r2SCAN predicts that Tm5Y11O24 (space group P1) has a volume of 14.6 Å³ per atom. r2SCAN+rVV10 predicts that SrRhBi (space group P2_1/c) has a volume of 27.1 Å³ per atom. a model fitted to full electron-phonon transport (PBEsol, on bands fitted to HSE06's) gives ErAl3(BO3)4 (space group R32) a maximum p-type power factor (direction-averaged, from a model fitted to full matrix elements) of 1.0 μW/(cm K²) and an n-type PF_max (averaged over directions, model fitted to full electron-phonon matrix elements) of 3.1 μW/(cm K²). HSE06 gives Cs3Mn3V4O16 (space group P-1) (temperature: 300) (remark: without scattering by spins) a phonon thermal conductivity in the direction of highest conductivity at 300 K from HSE06 Boltzmann transport calculations of 1.24 W/m-K, a HSE06-BTE average κ_lat at 300 K with no isotope scattering of 0.85 W/m-K, a κ_lat (a axis, 300 K, HSE06 BTE) of 0.97 W/m-K, a HSE06-BTE κ_l ∥ b at 300 K of 1.11 W/m-K and a lattice thermal conductivity along the c axis at 300 K (BTE, HSE06) of 0.47 W/m-K. TASK gives ZnBeSe2 (space group I-42d) a theoretical difference between the minimum direct gap and the fundamental gap with the TASK functional of 0.00 eV. perturbation theory (r2SCAN) predicts that BeSiAsP (space group Cc) has an electronic relative permittivity ε_el provided to AMSET of 9.2. HSE06 with spin-orbit coupling predicts that BaMgTe2 (space group Pnma) has a theoretical E_gap of 1.81 eV. Boltzmann equation in r2SCAN predicts that Cd3Te2Se (space group Cc) has a Wigner coherence term as a fraction of the total lattice thermal conductivity at 300 K (r2SCAN, Boltzmann transport) of 4.00 %, a ratio of largest to smallest principal lattice thermal conductivity at 300 K from the phonon Boltzmann equation at the r²SCAN level of 1.14, a lattice thermal conductivity along the least conductive direction at 300 K (BTE, r2SCAN) of 3.78 W/m-K, an average phonon broadening relative to mode frequency at 300 K from the BTE with the r2SCAN functional of 2.90 % and a mean phonon thermal conductivity at 300 K calculated with the r2SCAN functional of 4.06 W/m-K. r2SCAN predicts that La4Bi3Te (space group I4/mmm) has a shear elastic modulus of 30 GPa and an elastic modulus (E) of 76 GPa. r2SCAN+rVV10 predicts that Sr2Pt3ZnSi4 (space group P-4m2) has a magnetic moment of 0.00 Bohr magnetons per atom. HSE06 with spin-orbit coupling predicts that Ag2CdSiTe4 (space group I-4) has a HSE06+SOC band gap of 1.23 eV, a split-off energy Δ_0 at the valence-band maximum in HSE06 of 0.785 eV, a HSE06 spin splitting at the valence band maximum of 8 meV, a linear spin-splitting coefficient at the valence band maximum (HSE06) of 0.25 eV Å, a HSE06 Rashba fraction of the VBM spin texture of 0.00 % and a single-axis spin fraction at the valence band edge in HSE06 of 51 %. HSE06 predicts that BaGa2B2O7 (space group Cmcm) has a theoretical E_gap of 5.99 eV. r2SCAN predicts that La4Re6O19 (space group I23) has a shear elastic modulus of 66 GPa and an elastic modulus (E) of 171 GPa. r2SCAN gives Sr6MgSn(BO3)6 (space group R-3) a lattice contribution to the thermal conductivity along a at 300 K (Boltzmann transport, r2SCAN functional) of 1.98 W/m-K, a κ_ph(300 K) parallel to b from the Peierls–Boltzmann equation at the r²SCAN level of 1.98 W/m-K, a r2SCAN BTE lattice thermal conductivity along c at 300 K of 2.65 W/m-K, a phonon MFP at 50% of cumulative κ_L at 300 K from the Boltzmann transport equation with r2SCAN of 23.2 nm, a directionally averaged lattice thermal conductivity κ_l at 300 K for a monoisotopic composition (Peierls–Boltzmann equation, r2SCAN) of 2.22 W/m-K and a Γ_4ph/Γ_total of heat-carrying phonons at 300 K (r2SCAN, BTE) of 6.5 %. r2SCAN gives Li4Sn3O8 (11-20) (space group R-3m) (remark: may be polar) a surface formation energy of 1.79 J/m². r2SCAN predicts that Y4Ni2GaGe4 (space group C2/m) has a crystal density of 6.50 g cm⁻³, an energy relative to competing phases of 12 meV atom⁻¹, an E_coh per atom of 4.86 eV per atom and a density of states at the Fermi energy of 0.32 per eV per atom. r2SCAN, from the optical spectrum predicts that Mg4Zr3 (space group I4/mmm) has a ħω_p (Drude) of 3.77 eV. r2SCAN+rVV10 predicts that Ba4Bi2O (space group I4mm) has a B_0 of 34 GPa. r2SCAN+rVV10 gives SiTe2 (110) (space group I-42d) a surface formation energy of 0.54 J/m². r2SCAN gives 1:2 ordered perovskite Ba3MgNb2O9 a shear elastic modulus of 88 GPa and an elastic modulus (E) of 218 GPa. r2SCAN gives Pm2Se3 (space group Pnma) (remark: 4f levels left out) a theoretical E_gap of 0.61 eV. vdW-DF-cx predicts that Ga2SeS (space group P3m1) has a magnetic moment of 0.00 Bohr magnetons per atom. r2SCAN+U predicts that Cu2CoO4 (space group C2/m) has a shear elastic modulus of 73 GPa and an elastic modulus (E) of 188 GPa. Boltzmann equation in r2SCAN predicts that ordoñezite (ZnSb2O6) has a proportion of the phonon thermal conductivity due to interband tunnelling at 300 K in r2SCAN of 1.86 %, a ratio of largest to smallest principal lattice thermal conductivity at 300 K from the phonon Boltzmann equation at the r²SCAN level of 1.05, a lattice thermal conductivity along the least conductive direction at 300 K (BTE, r2SCAN) of 19.05 W/m-K, a mean fractional phonon linewidth ⟨Γ/ω⟩ at T = 300 K from r²SCAN of 1.0 % and a r2SCAN BTE lattice thermal conductivity at 300 K, averaged over x, y and z of 19.38 W/m-K.